{"compound": "reaction Rh(hfac)(CO)2* → Rh(hfac)(CO)* + CO* on Rh(211) precovered with 5.6 CH3 per nm²", "system": "1.78 nm² cell, hfac: hexafluoroacetylacetonate", "method": "RPBE//rev-vdW-DF2", "remark": "the reactant is unbound in this method, so this means little", "forward activation barrier from the adsorbed reactant [eV]": 0.36}